Computed values

PBEsol on HSE06 geometries run on 4H-silicon carbide, C self-interstitial (Cᵢ), 4H polytype, charge +1, spin 1/2, about C1 symmetry, nucleus: C with 1 C at 1.31 Å and 2 Si at 1.83 to 1.84 Å, part of the defect, 1.31 Å from the atom with the most spin finished: ¹³C isotropic hyperfine parameter a_iso = 2.02 MHz, ¹³C anisotropic hyperfine parameter b (A∥ = a + 2b) = 25.9 MHz, spin density integrated over the atom's Voronoi cell = 0.236 electrons